Computed values

With PBEsol, we obtain for ordered Mg2Si0.5Ge0.5 (P4/mmm) (1 + 1 superlattice) a theoretical band-gap energy of 0.00 eV.

Calculations on a two-dimensional structure of Ge2P2Te (two layers, turned 180°, P over a deeper P) with r2SCAN+D3(BJ) yield a theoretical band-gap energy of 0.00 eV.